DFT results

We ran r²SCAN on r²SCAN+rVV10 geometries on a surface Si atom (bonded to 3 Co and 3 Si, and to Br of the adsorbate; level with the adsorbate-free surface's top heavy atom; one of 2 alike) beside reacted Br2 (split into 2 × Br (on Co and Si)) on bare CoSi2(111) slab whose topmost trilayer is Si–Co–Si (at a coverage of 0.91/nm²) (remark: other products may be lower) and found that its Si Bader charge (ground state) is 0.83 e, its Q_Bader of Si (final state, incl. core-hole charge) is -0.13 e and its CLS_max − CLS_min for Si 2p3/2 over like atoms (initial state) is 0.10 eV.